Computed values

According to DFT-PBEsol, Hf4RhIn (#123) has an elastic constant C33 of 133.5 GPa, an elastic constant C44 of 82.79 GPa, a Poisson's ratio (Hill average) of 0.318, a longitudinal speed of sound in a polycrystal of 3.901 km/s, a transverse speed of sound in a polycrystal of 2.017 km/s and an elastic Debye temperature of 248.0 K. According to r2SCAN+rVV10, AlPb3 (#221) has a highest zone-centre vibration of the computed cell of 81.43 cm⁻¹ and an energy of mixing from Pb and Al in the Fm-3m structure of 225.7 meV/atom. According to DFT-HSE06, Ga2Al2P3Sb (#35) has a highest zone-centre vibration of the computed cell of 415.5 cm⁻¹. According to DFT-PBEsol, SnSiO4 (#65) (remark: without LO-TO splitting) has a highest zone-center phonon frequency of 826 cm-1. At the rVV10 level, Zn2SiGeSe6 (R3) (+1.5% uniaxial strain along [0001]) shows an energy relative to the unstrained cell of 0.550 meV/atom and a uniaxial stress, positive in tension of 0.499 GPa. According to WC, Hf4P (#221) has a density of states within about 0.2 eV of the Fermi level of 1.050 states/eV per atom. At the DFT-PBEsol level, LuCuSSe (#156) shows a lowest optical phonon at the zone centre (negative if imaginary) of 79.98 cm⁻¹, a mean lattice thermal conductivity at 300 K of 4.947 W/(m K), a lattice thermal conductivity across the c axis at 300 K of 5.558 W/(m K), a lattice thermal conductivity along the c axis at 300 K of 3.725 W/(m K) and a mean lattice thermal conductivity at 300 K with a single isotope of each element of 4.966 W/(m K). At the DFT-r2SCAN level, In4NPAs2 (#156) ((10-10) in-plane biaxial strain of +3%, no out-of-plane cell relaxation) shows a mean distance to the nearest neighbour of 2.469 Å, a shortest distance from In to its first shell of neighbours of 2.193 Å and a longest distance from In to its first shell of neighbours of 2.726 Å. According to DFT-PBEsol, InGaBi2 (#156) (remark: without LO-TO splitting) has a highest zone-center phonon frequency of 174 cm-1. At the MACE-MPA-0 (machine-learned potential) level, Ca2PdCuP2 (P-6m2) shows a volume of 19.5 Å³/atom. At the DFT-PBEsol level, Sn3Ge3SeSTe4 (#8) shows a bulk modulus of 40 GPa. According to DFT-r2SCAN, Mg2AgAl (P63/mmc) has a density of 3.957 g/cm³, a mean distance to the nearest neighbour of 2.745 Å, a lattice constant a of 4.534 Å, a lattice constant c of 8.649 Å and a mean distance from the Ag site to its 11 nearest neighbours of 2.869 Å. At the HLE17 level, BGa2As2Sb (P3m1) shows a hole mass (harmonic mean over directions) of 0.126 m_e. According to DFT-HSE06, LiMg2AlSe4 (#82) has a calculated smallest direct gap of 3.664 eV. At the optB88-vdW level, Mn2FeMoO6 (R3) (remark: doubtful: it includes the strain energy of another functional's geometry) shows a formation energy of -1.79 eV/atom. At the PET-MAD-S 1.6 (machine-learned potential) level, FrCsPb2F6 (#225) ((111)-plane biaxial strain: -1.6%) shows an energy relative to the unstrained cell of 1.830 meV/atom and a mean in-plane stress, positive in tension of -0.781 GPa. At the DFT-PBEsol level, Cs2K3NaH4F2 (#5) ((001)-plane biaxial strain: +0.5%) shows a volume of 22.9 Å³/atom. At the DFT-PBEsol level, TiTaW6 (#38) shows a lowest optical phonon at the zone centre (negative if imaginary) of 143.5 cm⁻¹, an electron-phonon coupling constant λ of 0.218 and an electrons' mean free path at 300 K of 18.42 nm. At the DFT-r2SCAN level, HfZrP2S2 (Imm2) (on the lattice of HfZrAs2S2) (remark: without LO-TO splitting) shows a highest zone-center phonon frequency of 333 cm-1. At the DFT-HSE06 level, TiSiO4 (I-4) (+1.5% biaxial strain in the (001) plane) shows a calculated smallest direct gap of 6.026 eV. According to LAK, HgZn3SeTeS2 (#25) (remark: doubtful: it includes the strain energy of another functional's geometry) has a formation energy of -0.67 eV/atom. At the DFT-r2SCAN level, AgGaTe2 (I-42d) shows a calculated band gap of 0.74 eV. When AgGaTe2 (I-42d) is measured, the band gap is 1.32 eV (chalcopyrite, direct). At the DFT-r2SCAN level, PbSi3 (#42) (in the SnSi3 lattice) shows a density of states within about 0.2 eV of the Fermi level of 0.033 states/eV per atom. According to DFT-HSE06, Y2RuZn (#123) has a calculated band gap of 0.00 eV.